Computed values

Formula	Space group	System	Theory	Remark	Result
Sn3GeS6Se2	P1	-	DFT (r2SCAN)	-	highest zone-centre vibration of the computed cell 388.7 cm⁻¹; energy of mixing from Sn2S3Se and Ge2S3Se in the C2 structure -0.191 meV/atom
platinum	Fm-3m	-	DFT (PBE)	-	density of states within about 0.4 eV of the Fermi level 1.501 states/eV per atom
ScInN2	R-3m	point defect C_N (next to 6 In), dopant: C, 6.25%	DFT (PBEsol)	-	lattice constant a 3.237 Å; lattice constant c 31.61 Å; mean distance from the doped site to its 6 nearest neighbours 2.322 Å; change in volume per atom 0.606 %
infinite-layer CaCuO2	-	point defect V_Cu⁰, pure-element reservoirs, 32-atom supercell	DFT (PBEsol)	doubtful	defect formation energy 1.40 eV